Crystal & System & Theory & Remark & lg(k$_{rev}$/s⁻¹) at 300 °C, site-normalised, unit coverages \\
\hline
the reaction CH3CH2OH* → CH3CH2O* + H* on Ru(0001) precovered with 1.3 PhEt per nm² & 1.59 nm² cell, PhEt: ethylbenzene & harmonic transition-state theory on RPBE//rev-vdW-DF2 & - & 2.2 \\
Cl–H bond scission in adsorbed HCl on Mo(110) with a Cl precoverage of 5.3 × 10^14 cm⁻² & 1.12 nm² cell & harmonic transition-state theory on r2SCAN+rVV10//rev-vdW-DF2 & the same calculation in rev-vdW-DF2 missed its lab check on clean surfaces' barriers; the layer rearranges into a higher form than its reference, and a lower one may exist; the saddle is mainly another motion than the bond's breaking & -5.3 \\
dissociation of adsorbed CHC into adsorbed CH and adsorbed C on the Si-terminated (112) surface of tetragonal MoSi$_2$ & - & harmonic transition-state theory on RPBE//rev-vdW-DF2 & the surface itself rearranges; a much lower path may exist & 0.1 \\
reaction Ti(Cp)* → Ti* + (Cp)* on Si-terminated C54-TiSi2(111) & - & harmonic transition-state theory on optB88-vdW//rev-vdW-DF2 & the same calculation in rev-vdW-DF2 missed its lab check on barriers; the surface itself rearranges & 9.8 \\